DFT results

TaWSi2C4 (P3m1)
functional: r2SCAN
remark: without LO-TO splitting
highest optical phonon frequency at Γ: 827 cm^-1